Calculated properties

CH3CHCH adsorbate on the Hf/N-terminated HfN(100) facet / rev-vdW-DF2 (remark: this method missed its lab check; the program warned about an electronic state) / formation energy (against CH4(g) and H2(g)) 2.43 eV
low-density a-InGaZnO4 model with ρ = 4.75 g·cm⁻³, In atom (neighbours O at 2.03, 2.04, 2.11 and 2.12 Å; nearest metal Ga at 3.39 Å; 3.14 Å from the defect) at interstitial H (charge 0; as H on metal; nearest metals Zn at 1.8 Å, Zn at 1.8 Å, In at 2.7 Å, Ga at 2.9 Å and In at 3.1 Å) / DFT (r2SCAN) (remark: a learned potential made the glass; the structure isn't a minimum in HSE06; this form is never the stable one in HSE06) / net s spin on the atom (in its PAW sphere) -0.002 electrons / net p spin on the atom (in its PAW sphere) -0.003 electrons / net d spin on the atom (in its PAW sphere) 0.001 electrons
coherently strained Ir on Au(100), coverage of 1 monolayer / r²SCAN+rVV10 / work function 5.85 eV / shortest distance from the first layer to substrate Au 2.78 Å / Bader charge per atom of the first layer 0.01 e / magnitude of the top layer's Hirshfeld spin moment per atom 1.27 μB / top layer's d-band centre relative to the Fermi level -1.55 eV
gallium(III) arsenide (F-43m), C on Ga's site at the perfect screw dislocation, Burgers vector 1/2⟨110⟩, line along ⟨110⟩, core structure: glide set, reconstructed with a double period, one defect per 16.0 Å of line / dielectric-dependent r²SCAN hybrid on r²SCAN geometries (remark: the same calculation in r2SCAN missed its lab check in Si) / binding energy to the dislocation (positive if they attract, charge +1) 1.17 eV
unsupported (100) slab of rutile TiO2 (space group P42/mnm) containing 6 cation layers, under -2% biaxial strain, clean surfaces / one-shot HSE06 on r²SCAN+rVV10 orbitals and geometries (remark: not checked against measurements) / surface energy (mean of both faces, relative to the equally strained crystal) 0.79 J/m2
gas-phase reaction HfEt2 → HfEt + Et / r²SCAN-D4//PBE0-D3(BJ) (remark: not checked against measurements) / bond dissociation enthalpy at 298 K 269.5 kJ/mol
RuAl (Pm-3m), free-standing 0.96 nm diameter [111] nanowire, 28 atoms per repeat, as Al14Ru14 / RPBE on rescaled r²SCAN geometries (remark: this method missed its lab check on elements' work functions) / work function 4.37 eV
gaseous CrO2 / ωB97M-V//PBE0-D3(BJ) / ground-state spin multiplicity 3
gas-phase abstraction Ni(acac)2 + OH → Ni(CH3C(O)CHC(CH2)O)(acac) + H2O, acac: acetylacetonate / ωB97X-D3(BJ) (remark: a ground state's spin is unsure) / Hirshfeld charge on the Ni in the first product 0.42 e
hydroxylated α-Al2O3(0001), with 15.3 bridging OH per nm², band of the O-Si stretch of SiH2 bonded to Cl and O (one mode per cell) at the reacting site after the step O-H* + SiH2Cl2 → O-SiH2Cl* + HCl, 1.4 nm² cell / r²SCAN+rVV10 (remark: not checked against measurements; the product may have lower forms) / infrared intensity (per cell, field normal to the surface) 93 km/mol
N2O adsorbed on bare θ-TaN(0001), ending in Ta, coverage 1.12 per nm², reacted: split into N2 (on Ta) and O (on Ta), 1 N-O bond opened / vdW-DF2 (remark: the same calculation in r2SCAN+rVV10 missed its lab check; the surface is metastable, as it has a lower form; other products may be lower) / reactive adsorption energy from the gas (negative if exothermic) -7.86 eV
interstitial H near the interface of amorphous HfO2 on amorphous In3GaZn2O8, 0.2 Å into the amorphous HfO2 from interface 1, bonded to 1 O at charge +1, bonded to 1 In + 1 Zn at charge -1 / hybrid DFT (HSE06) (remark: one site in one model; one charge is only metastable; this method missed its lab check; includes rebonding) / mass-weighted displacement ΔQ between the charge states (+1/-1) 8.7 amu^½ Å
interstitial hydrogen near the interface between amorphous SiO2 and amorphous InGaZnO4 in model 2, within amorphous InGaZnO4, 0.6 Å off interface 1, attached to 1 O in charge state q = +1, to 1 In and 1 Zn in charge state q = -1 / hybrid DFT (HSE06) (remark: one site in one model; shallow levels aren't counted; includes a wider rearrangement of the stack) / stable charge across the gap of amorphous InGaZnO4 1 e
hydrogen-terminated silicon (100)-(2×1) with singly capped dimer atoms, modified by adding 2.5 × 10¹⁴ cm⁻² of HCl, recoil ejection of SiHCl2 from the surface, SiHCl2 group with 1 Si–Si back-bond and its Si at 1.08 Å below the outermost atom, launched as a whole with 4.356 eV along the outward normal, 1.18 nm² surface cell, T = 0 K, single trajectory / r²SCAN molecular dynamics / gain in potential energy (at 18.39 fs) 0.52 eV / gain in potential energy (at 38.19 fs) 1.08 eV / gain in potential energy (at 62.39 fs) 1.93 eV / gain in potential energy (at 95.39 fs) 3.04 eV / gain in potential energy (at 152.59 fs) 3.41 eV
Rh(CO)2⁻ + SiH3 dissociation channel of gas-phase Rh(SiH3)(CO)2⁻ / ωB97M-V//ωB97X-D3(BJ) (remark: not checked against measurements) / dissociation energy at 0 K 2.60 eV
gaseous FeCl2⁻, quartet, anion of: iron dichloride / ωB97X-D3(BJ) / Fe-Cl distance (center to ligand) 2.200 Å / Cl-Fe-Cl angle 180 degrees
O interstitial solute at the 77° (9 -5 -4 -3)/(-3 8 -5 -7) asymmetric GB in hcp-Ru, ML-potential energy ranking 98 of 116 (1 = lowest energy), solute loading 1.09 atoms per nm² / DFT-PBEsol (remark: not checked against measurements; may depend on the cell's size) / segregation energy from its most stable site in bulk Ru (negative if bound) -0.23 eV
N at the Σ5 (001) twist grain boundary in fcc Ir, one solute atom per 0.74 nm² / DFT (r2SCAN) (remark: this method missed its lab check) / segregation energy from an interstitial site in bulk Ir (negative if bound) (most stable site) -0.86 eV
molybdenum (Im-3m), one-dimensional strain normal to (111), laterally clamped / DFT-PBEsol (remark: past the first instability in r2SCAN) / true tensile stress (at 33% tensile strain) 46.2 GPa / true tensile stress (at 36% tensile strain) 45.8 GPa / true tensile stress (at 39% tensile strain) 45.7 GPa / true tensile stress (at 42% tensile strain) 45.8 GPa / true tensile stress (at 45% tensile strain) 45.8 GPa / true tensile stress (at 48% tensile strain) 45.6 GPa
homogeneous gas-phase protolytic reaction between SiCl(CH3)3 and HCl producing SiCl2(CH3)2 and CH4 / ωB97X-D3(BJ) / Si-Cl distance (new bond in the first product) 2.06 Å / Si-Cl Mayer bond order (new bond in the first product) 1.15 / Hirshfeld charge on the Si in the first product 0.38 e / H-C distance (new bond in the second product) 1.10 Å / H-C Mayer bond order (new bond in the second product) 1.00
gas-phase dissociative electron attachment e⁻ + GeMe3(CH2tBu) → GeMe3⁻ + CH2tBu / ωB97M-V//ωB97X-D3(BJ) (remark: not checked against measurements) / thermochemical threshold energy at 0 K 2.10 eV
monoclinic (P21/c) HfO2 with Si on 6.25% of the cation sites, clamped to the polar phase's (001) plane at -1% biaxial strain, in its own lowest orientation, one quasi-random Hf30Si2O64 cell / r²SCAN+rVV10 (remark: the monoclinic phase is strongly distorted) / mean Born effective charge of Si 4.09 e / mean Born effective charge of Hf 5.13 e / mean Born effective charge of O -2.53 e
an isolated pair of neutral Ag and Cd atoms, lowest electronic state found, spin-unrestricted / scalar-relativistic r²SCAN / net number of unpaired spins (0.35 Å apart) 5 / net number of unpaired spins (0.4 Å apart) 3 / net number of unpaired spins (0.45 Å apart) 3 / net number of unpaired spins (0.5 Å apart) 7 / net number of unpaired spins (0.6 Å apart) 1 / net number of unpaired spins (0.7 Å apart) 1
fluorinated (-111) surface of monoclinic HfO2 with 18.3 F atoms per nm², reaction Hf(TMEDA)* + 4 F* → Hf vacancy + HfF4(TMEDA)(g) (TMEDA = tetramethylethylenediamine) at a top Hf atom (originally bonded to already come out onto the surface, 6.3 Å from its site, and has 6 F), on a reconstructed surface, cell area 1.31 nm² / HSE06-D3(BJ)//r²SCAN+rVV10 (remark: not checked against measurements; the surface has many rebuilt forms, and lower ones may exist; the surface is metastable, as it has a lower form) / desorption energy of the etch product 3.45 eV
amorphous In2O3 capped with amorphous HfO2, O atom (bonded to 4 In at 2.19 to 2.26 Å; 5.6 Å into the amorphous In2O3 from the interface) in a stack / HSE06 ΔSCF (remark: atoms' shifts narrowly missed their lab check; one small model of the interface) / core-level O 1s binding-energy shift (relative to the mean line inside the amorphous In2O3) -0.41 eV
bare W(110), reaction acetone → C3H5O* + H* (by C-H scission), 1.13 nm² cell, gas at 10 Pa / transition-state theory on rev-vdW-DF2//r²SCAN+rVV10 (remark: this method missed its lab check on sticking probabilities; the adsorbed molecule has a nearly broken bond) / Arrhenius activation energy of the reaction from the adsorbed state (250 °C) 0.37 eV / log10 of the rate constant of the reaction from the adsorbed state in s⁻¹ (250 °C) 9.6
SiC (polytype 3C, space group F-43m, dopant Ga, C-site dopant occupancy 3.12%, concentration 1.5×10²¹ cm⁻³), neutral dopants arranged periodically, fixed undoped r2SCAN cell, without spin-orbit interaction / TASK on r²SCAN geometries (remark: not checked against measurements; the valence band edge is ill-defined) / calculated mean energy of the minority-spin Ga p level in the gap (above the valence band edge) 1.10 eV / calculated bottom of the minority-spin Ga p level in the gap (above the valence band edge) 0.76 eV / calculated top of the minority-spin Ga p level in the gap (above the valence band edge) 1.37 eV / filling of the minority-spin Ga p level in the gap 67 % / share on Ga of the minority-spin Ga p level in the gap 31 %
clean copper (100) surface, ordered monolayer of the phosphonic acid C12H27O3P (R-PO(OH)2 → RPO3* + H2, R = dodecyl) / optB88-vdW on rev-vdW-DF2 geometries (remark: this kind of calculation missed its lab check) / packing density with the lowest energy per molecule (out of 3.94, 4.51 and 5.26) 3.94 molecules/nm²
pair of neutral B and Fe atoms in vacuum, lowest electronic state found, unrestricted calculation / scalar-relativistic PBE0 (remark: unlike r2SCAN's) / net number of unpaired spins (1.3 Å apart) 3
polar orthorhombic (Pca21) ZrO2 with Sc on 18.8% of the cation sites and compensating vacancies on 4.69% of the O sites, stress-free, one quasi-random Zr26Sc6O61 cell, single domain, axis 1 the long one and 3 along the polarization as counted from fluorite / r²SCAN+rVV10 (remark: not checked against measurements; a more distorted form of the stress-free polar phase is lower) / piezoelectric constant d31 10.6 pm/V / piezoelectric constant d32 -6.9 pm/V / piezoelectric constant d15 5.8 pm/V / piezoelectric constant d24 31.8 pm/V
amorphous 1:3:2 indium-gallium-zinc oxide, O atom (neighbours Zn at 1.96 Å (which has 5 O), Zn at 2.05 Å (5 O), Zn at 2.05 Å (5 O), In at 2.11 Å (6 O)), pristine, quenched model 3 / HSE06 ΔSCF on r²SCAN geometries (remark: not checked against measurements; a learned potential made the glass) / core-level O 1s binding-energy shift (relative to its element's mean in the defect-free film) -0.46 eV
gaseous cyclo[CH2CH2CH2CH2CHCH], partial pressure 10 Pa in 100 Pa of N2 / unimolecular rate theory on PBE0-D3(BJ) (remark: the same calculation in ωB97M-V missed its lab check on main-group rates; faster routes may be missing) / log10 of the total one-step unimolecular decomposition rate in s⁻¹ (100 °C) -21.6 / log10 of the total one-step unimolecular decomposition rate in s⁻¹ (200 °C) -14.3 / log10 of the total one-step unimolecular decomposition rate in s⁻¹ (300 °C) -9.5 / log10 of the total one-step unimolecular decomposition rate in s⁻¹ (400 °C) -6.1 / temperature at which the total one-step unimolecular decomposition rate reaches 0.01 s⁻¹ 580 °C